Simulation summary

[GGA-PBEsol] HfTiO4 (hafnium titanate) (#6), at the lattice parameters of HfZrO4: hole mass (harmonic mean over directions) = 1.201 m_e
[r²SCAN] Pb3CdS2Se2 (R3m), -2.25% biaxial strain in the (11-20) plane: hole mass (harmonic mean over directions) = 0.303 m_e, energy relative to the unstrained cell = 7.605 meV/atom, mean in-plane stress, positive in tension = -2.061 GPa
[r²SCAN] CdBiAsO5 (P-1), +3% biaxial strain in the (001) plane (remark: doubtful): hole mass (harmonic mean over directions) = 2.741 m_e
[revTPSS] Ag2UO4 (I4/mmm): hole mass (harmonic mean over directions) = 1.183 m_e
[TASK] Cd2Hg3ZnS6 (#156): hole mass (harmonic mean over directions) = 0.385 m_e
[GGA-PBEsol] Gd2S3-type yttrium sesquioxide, +0.8% biaxial strain parallel to (001) (remark: doubtful): hole mass (harmonic mean over directions) = 1.244 m_e
[TASK] MgHF (Pmn21): hole mass (harmonic mean over directions) = 1.487 m_e, median energy of the optical transitions = 12.27 eV
[GGA-PBEsol] K3SiH7 (#127): hole mass (harmonic mean over directions) = 1.857 m_e
[AM05] ScAu3O6 (#2) (remark: doubtful): hole mass (harmonic mean over directions) = 1.632 m_e
[r²SCAN+D3(BJ)] GeIF3 (Cmc21), at 3 GPa (remark: doubtful): hole mass (harmonic mean over directions) = 1.378 m_e
[GGA-PBEsol] InGa4P2As3 (#44), -3% biaxial strain parallel to (001): hole mass (harmonic mean over directions) = 0.115 m_e, energy relative to the unstrained cell = 15.76 meV/atom, mean in-plane stress, positive in tension = -3.772 GPa
[GGA-PBEsol] Cd4OS3 (#31): hole mass (harmonic mean over directions) = 0.277 m_e
[GGA-PBEsol] CaN6 (#70), -3.6% biaxial strain parallel to (100) (remark: doubtful): hole mass (harmonic mean over directions) = 3.965 m_e
[GGA-PBEsol] Sc2C3N6 (#167) (remark: doubtful): hole mass (harmonic mean over directions) = 1.626 m_e
[r²SCAN+D3(BJ)] BiSb5S2Te7 (#8): hole mass (harmonic mean over directions) = 0.282 m_e
[GGA-PBEsol] AuTaBr6 (R-3): hole mass (harmonic mean over directions) = 0.527 m_e
[HLE16] Cu2ZnSnS2Se2 (P1): hole mass (harmonic mean over directions) = 0.485 m_e
[rVV10] C3H6N6O5 (#14), external pressure of 6 GPa: hole mass (harmonic mean over directions) = 5.354 m_e
[r²SCAN] tetragonal silver gallium disulfide, +1.6% biaxial strain parallel to (100): hole mass (harmonic mean over directions) = 0.523 m_e, energy relative to the unstrained cell = 2.154 meV/atom, mean in-plane stress, positive in tension = 1.023 GPa
[r²SCAN+rVV10] Nb9AsO25 (#85): hole mass (harmonic mean over directions) = 3.978 m_e
[HSE] InPO4 (indium orthophosphate) (#180) (remark: doubtful): hole mass (harmonic mean over directions) = 2.552 m_e
[GGA-PBEsol] CoSb2-type iridium dinitride, -1.5% biaxial strain parallel to (100): hole mass (harmonic mean over directions) = 0.424 m_e, mean in-plane stress, positive in tension = -15.43 GPa
[HSE] Pb2NiF6 (#164), at the lattice parameters of Ba2NiF6 (remark: doubtful): hole mass (harmonic mean over directions) = 4.569 m_e
[r²SCAN] LiAlSiGeO6 (#3): hole mass (harmonic mean over directions) = 2.466 m_e